First-principles data

Crystal	Symmetry	Method	Result
Ga2CuV	P4/mmm	DFT-HSE06	density of states within about 0.2 eV of the Fermi level 0.220 states/eV per atom; mean Fermi velocity 5.974 10⁵ m/s; shear modulus (Hill average) 81.39 GPa; Young's modulus (Hill average) 205.7 GPa; elastic constant C11 248.8 GPa; elastic constant C12 86.20 GPa
CuPtLa2	Amm2	mBEEF	density of states within about 0.2 eV of the Fermi level 0.867 states/eV per atom; mean Fermi velocity 3.869 10⁵ m/s